DFT results

MgTaGe, (001) film, about 14 Å thick (on the ordered crystal's own axes), with Al for the outermost Mg by PBEsol → vacuum work function 4.50 eV
(101) Y2Au2Sn surface (P4_2/mnm), 10.7 Å thick by EV93 → vacuum work function 3.10 eV
(010) Ni5In3Sn2 surface (Cmcm), 12.7 Å thick by PBEsol → vacuum work function 4.57 eV
(100) PdZn3 surface (I4/mmm), 3.7 Å thick by PBEsol → vacuum work function 4.18 eV